Simulation summary

a free-standing (010) film of 6 cation layers cut from polar orthorhombic (Pca21) HfO2, polar axis c, 2×1 cell, bare, doped with 1 Si for Hf per 53 Å² cell, dopants in the middle layers
functional: PBEsol on r2SCAN+rVV10 geometries
remark: not checked against measurements
dissolution energy of SiO2 (α-cristobalite) with formation of monoclinic HfO₂: 0.928 eV per Si

a free-standing (010) film of 6 cation layers cut from polar orthorhombic (Pca21) Hf0.5Zr0.5O2, polar axis c, Hf and Zr in alternate planes, 2×1 cell, bare, doped with 1 Si for Hf per 53 Å² cell, dopants in the second cation layer
functional: PBEsol on r2SCAN+rVV10 geometries
remark: not checked against measurements
dissolution energy of SiO2 (α-cristobalite) with formation of monoclinic HfO₂: -0.155 eV per Si
change in vacuum-level offset upon doping (face nearer the dopants minus far face): 0.12 eV